Computed values

Calculations on the reaction [Ga(H₂O)₆]³⁺ + S₂O₃²⁻ ⇌ [Ga(S₂O₃)(H₂O)₅]⁺ + H₂O in aqueous solution (ligand, in any protonation state: thiosulfate) with DLPNO-CCSD(T)/CBS//B3LYP-D4 plus ωB97M-V/SMD solvation with no outer waters (remark: the same calculation in ωB97M-V/SMD missed its lab check; the method's mean absolute error on like measurements is 9.5 log units) yield a log10 of the stability constant at 25 °C of 18.1.
Calculations on the aqueous-phase ligand substitution [Sr(H₂O)₉]²⁺ + SO₄²⁻ → [Sr(SO₄)(H₂O)₇] + 2 H₂O (ligand, in any protonation state: sulfate) with ωB97M-V/C-PCM//B3LYP-D4 with no outer waters (remark: the same calculation in ωB97M-V/SMD missed its lab check) yield a log10 of the stability constant at 25 °C of 10.1.
With ωB97M-V/SMD//B3LYP-D4 with no outer waters, we obtain for the aqueous-phase ligand exchange [Cu(H₂O)₄]⁺ + C₃H₆NO₂⁻ → [Cu(C₃H₆NO₂)(H₂O)] + 3 H₂O (ligand, in any protonation state: L-alaninate) (remark: this method missed its lab check; the method's mean absolute error on like measurements is 8.1 log units) a log10 of the stability constant at 25 °C of 12.0 and a standard reaction free energy ΔG° at 25 °C of -68.3 kJ/mol.
With r2SCAN-D4/SMD//B3LYP-D4 with no outer waters, we obtain for the aqueous ligand exchange [Ru(H₂O)₆]³⁺ + C₅H₇NO₄²⁻ → [Ru(C₅H₈NO₄)(OH)(H₂O)₃]⁺ + 2 H₂O (ligand, in any protonation state: L-glutamate) (remark: the same calculation in ωB97M-V/SMD missed its lab check; the method's mean absolute error on like measurements is 8.8 log units) a log10 of the stability constant at 25 °C of 42.3.
Calculations on the aqueous equilibrium [Ni(C6H4O2)(H2O)4] + C6H4O2²⁻ ⇌ [Ni(C6H4O2)2(H2O)2]²⁻ + 2 H2O (ligand, in any protonation state: catecholate) with r2SCAN-D4/SMD//B3LYP-D4 with no outer waters (remark: the same calculation in ωB97M-V/SMD missed its lab check; the method's mean absolute error on like measurements is 8.8 log units; a structure keeps a stray imaginary mode) yield a log10 of the stability constant at 25 °C of 16.1.
With r2SCAN-D4/SMD//B3LYP-D4 with 12 explicit outer waters, we obtain for the reaction [Fe(C₃H₄N₂)(H₂O)₅]³⁺ + C₃H₄N₂ ⇌ [Fe(C₃H₄N₂)₂(H₂O)₄]³⁺ + H₂O in aqueous solution (ligand, in any protonation state: pyrazole) (remark: the same calculation in ωB97M-V/SMD missed its lab check; the method's mean absolute error on like measurements is 1.9 log units) a log10 of the stability constant at 25 °C of 3.3.
With PBE0-D3(BJ)/SMD//B3LYP-D4 with no outer waters, we obtain for the aqueous equilibrium [Cu(C2H3N3)(H2O)2]⁺ + C2H3N3 ⇌ [Cu(C2H3N3)2]⁺ + 2 H2O (ligand, in any protonation state: 1,2,4-triazole) (remark: the same calculation in ωB97M-V/SMD missed its lab check; the method's mean absolute error on like measurements is 8.8 log units) a log10 of the stability constant at 25 °C of 5.6.
Calculations on the reaction [Sr(H₂O)₉]²⁺ + NO₃⁻ ⇌ [Sr(NO₃)(H₂O)₈]⁺ + H₂O in aqueous solution (ligand, in any protonation state: nitrate) with ωB97M-V/C-PCM//B3LYP-D4 with no outer waters (remark: the same calculation in ωB97M-V/SMD missed its lab check) yield a log10 of the stability constant at 25 °C of 0.3.
With PBE0-D3(BJ)/SMD//B3LYP-D4 with no outer waters, we obtain for the aqueous equilibrium [Ce(H2O)9]⁴⁺ + C2H6O7P2²⁻ ⇌ [Ce(C2H6O7P2)(H2O)7]²⁺ + 2 H2O (ligand, in any protonation state: 1-hydroxyethane-1,1-diphosphonate) (remark: the same calculation in ωB97M-V/SMD missed its lab check; the method's mean absolute error on like measurements is 8.8 log units) a log10 of the stability constant at 25 °C of 30.4.
Calculations on the complexation equilibrium [CoCl(H₂O)₅]²⁺ + Cl⁻ ⇌ [CoCl₂(H₂O)₄]⁺ + H₂O in water with DLPNO-CCSD(T)/CBS//B3LYP-D4 plus ωB97M-V/SMD solvation with no outer waters (remark: the same calculation in ωB97M-V/SMD missed its lab check; the method's mean absolute error on like measurements is 9.5 log units; a large T1 diagnostic; a closed shell was kept, though an open one is lower) yield a log10 of the stability constant at 25 °C of 10.7.
Calculations on the aqueous equilibrium [Co(HO2)2(H2O)3] + HO2⁻ ⇌ [Co(HO2)3(H2O)3]⁻ (ligand, in any protonation state: peroxide) with PBE0-D3(BJ)/SMD//B3LYP-D4 with 12 explicit outer waters (remark: the same calculation in ωB97M-V/SMD missed its lab check; the method's mean absolute error on like measurements is 2.2 log units) yield a log10 of the stability constant at 25 °C of 3.4.
Calculations on the aqueous equilibrium [Ga(H2O)6]³⁺ + C4H4O6²⁻ ⇌ [Ga(C4H4O6)(H2O)4]⁺ + 2 H2O (ligand, in any protonation state: L-tartrate) with PBE0-D3(BJ)/SMD//B3LYP-D4 with no outer waters (remark: the same calculation in ωB97M-V/SMD missed its lab check; the method's mean absolute error on like measurements is 8.8 log units) yield a log10 of the stability constant at 25 °C of 20.1.
With ωB97M-V/C-PCM//B3LYP-D4 with no outer waters, we obtain for the reaction [Ni(H₂O)₆]²⁺ + C₆H₅N₃ ⇌ [Ni(C₆H₅N₃)(H₂O)₅]²⁺ + H₂O in aqueous solution (ligand, in any protonation state: benzotriazole) (remark: the same calculation in ωB97M-V/SMD missed its lab check) a log10 of the stability constant at 25 °C of 2.3.
With LC-ωPBE-D3(BJ)/SMD//B3LYP-D4 with no outer waters, we obtain for the aqueous equilibrium [Ru(H2O)6]³⁺ + C4H4NO2⁻ ⇌ [Ru(C4H4NO2)(H2O)5]²⁺ + H2O (ligand, in any protonation state: succinimidate) (remark: the same calculation in ωB97M-V/SMD missed its lab check; the method's mean absolute error on like measurements is 8.8 log units) a log10 of the stability constant at 25 °C of 24.8.
With LC-ωPBE-D3(BJ)/SMD//B3LYP-D4 with no outer waters, we obtain for the aqueous-phase ligand substitution [Sn(H₂O)₅]²⁺ + C₂H₆O₇P₂²⁻ → [Sn(C₂H₆O₇P₂)(H₂O)₃] + 2 H₂O (ligand, in any protonation state: 1-hydroxyethane-1,1-diphosphonate) (remark: the same calculation in ωB97M-V/SMD missed its lab check; the method's mean absolute error on like measurements is 8.8 log units) a log10 of the stability constant at 25 °C of 20.9.
With DLPNO-CCSD(T)/CBS//B3LYP-D4 plus ωB97M-V/SMD solvation with no outer waters, we obtain for the aqueous equilibrium [Ag(H2O)5]⁺ + C2H4NO2⁻ ⇌ [Ag(C2H4NO2)(H2O)3] + 2 H2O (ligand, in any protonation state: glycinate) (remark: the same calculation in ωB97M-V/SMD missed its lab check; the method's mean absolute error on like measurements is 9.5 log units; a structure keeps a stray imaginary mode) a log10 of the stability constant at 25 °C of 8.4.